Simulation summary

According to DFT-PBEsol, BaCaSe2 (space group P63/mmc) has a lowest zone-centre optic mode frequency (negative when imaginary) of 53.50 cm⁻¹.
At the DFT-HSE06 level, Ca4TeSI2 (space group No. 10) shows a lowest zone-centre optic mode frequency (negative when imaginary) of 52.45 cm⁻¹.